HSE06 run on wurtzite AlN [P63mc], C on N's site next to Ge on Al's site, charge +1, spin 1/2, about Cs symmetry, nucleus: Al with 3 N at 1.86 to 1.88 Å and 1 C at 2.10 Å, 2.1 Å from the atom with the most spin (remark: the isotropic part lacks core polarization) finished: isotropic component of the aluminum-27 hyperfine interaction = 13.7 MHz, ²⁷Al dipolar hyperfine coupling b (A_∥ = a_iso + 2b) = 15.8 MHz